| Crystal | Space group | System | Functional | Conduction band minimum below the vacuum level [eV] |
|---|---|---|---|---|
| GaInPAs | R3m | (11-20) facet, 8.1 Å thin film | DFT (LDA) | 4.20 |
| Bi2AgNaCl8 | - | nanosheet | DFT (PBE) | 4.56 |
| SrSnMoO6 | P312 | (11-20) surface, 10.7 Å film | DFT (PBE) | 5.30 |
| ilmenite-type SnZnO3 | - | (0001) facet, 18.7 Å thin film | PBEsol+D3(BJ) | 4.99 |